Al-precovered Ru(10-15) (5.9 Al per nm²) with adsorbed Al(CH3)3, 1.35 nm² surface supercell / rev-vdW-DF2 (remark: this method missed its lab check on clean surfaces; an adsorbed state may be short-lived; it may split as it lands; the clean surface was searched harder than the layer) / change in adsorption energy from the clean surface (positive if weaker) 0.77 eV
Al-precovered Mo(110) (14.3 Al per nm²) with adsorbed MoCl4, 1.12 nm² surface supercell / r²SCAN+rVV10//rev-vdW-DF2 (remark: the same calculation in rev-vdW-DF2 missed its lab check on clean surfaces; it may split as it lands; an adsorbed state may be short-lived) / change in adsorption energy from the clean surface (positive if weaker) 2.14 eV